DFT results

PbSn3O4 (P4mm), isolated sheet, 2L; HSE06@PBE; computed VBM–CBM gap 1.83 eV
SnGeN2 (Ima2), (010) surface, 11.5 Å film; SCAN; computed VBM–CBM gap 0.75 eV
CsRbCu2Hf2N4 (I-42m); PBE+U; computed VBM–CBM gap 0.52 eV
InGaSSe (R3m), isolated sheet, 4L; HSE06@PBE; computed VBM–CBM gap 1.11 eV